copper indium aluminum oxide (Cu2InAlO4) [C2/m, #12] was studied in PBEsol, where its lattice parameter a equals 11.50 Å, its b-axis lattice constant equals 3.048 Å, its lattice constant c equals 5.410 Å, its density ρ equals 5.889 g/cm³, its average nearest-neighbor distance equals 1.884 Å and its lattice angle β of the conventional cell equals 98.25 degrees.
Within PBE+D3(BJ), AlBNP [P-6m2, #187] (at 1 GPa) is found to have a lattice parameter a of 3.155 Å, a lattice constant c of 6.684 Å, a density ρ of 2.386 g/cm³ and an average nearest-neighbor distance of 1.821 Å.
Within PBE+D3(BJ), InSb3SeTe5 [Pm, #6] is found to have a lattice parameter a of 7.276 Å, a b-axis lattice constant of 4.228 Å, a lattice constant c of 10.01 Å, a density ρ of 6.622 g/cm³, an average nearest-neighbor distance of 2.955 Å and a lattice angle β of the conventional cell of 102.9 degrees.
K2SbNbO6 [P4/mmm, #123] (ε_biax = -0.8% in the (001) plane) was studied in PBEsol, where its lattice parameter a equals 3.955 Å, its lattice constant c equals 7.961 Å, its density ρ equals 5.186 g/cm³, its average nearest-neighbor distance equals 2.143 Å, its d_min(O–first shell) equals 1.977 Å and its maximum first-shell bond length around oxygen equals 1.996 Å.